crystal & system & theory & remark & Bader charge of the attacked Zr [e] & Bader charge of the leaving O [e] & Bader charge of the molecule's O [e] & Bader charge of the transferred H [e] \\
\hline
ZrO$_2$ in the amorphous state & reaction Zr-O + H2O → Zr-OH + H-O of one molecule with one Zr-O bond, reactant complex, one representative bond of original length 2.05 Å between the attacked Zr (bound to 6 O) and the leaving O (bound to 3 Zr, at 99° and 125° to the bond) & r2SCAN+rVV10 & a learned potential made the glass; other bonds change too & 2.68 & -1.32 & -1.32 & 0.63 \\
Zr$_2$Al$_2$O$_7$ in the amorphous state & reaction Zr-O + H2O → Zr-OH + H-O of one molecule with one Zr-O bond, at one 2.38 Å bond picked as typical, with the attacked Zr bonded to 7 O, and the leaving O to 1 Al and 3 Zr at angles of 87°, 90° and 129° to the bond, in the product & r2SCAN+rVV10 & a learned potential made the glass; other bonds change too; the molecule splits at another bond first; the attacked bond doesn't fully break & 2.65 & -1.38 & -1.38 & 0.61 \\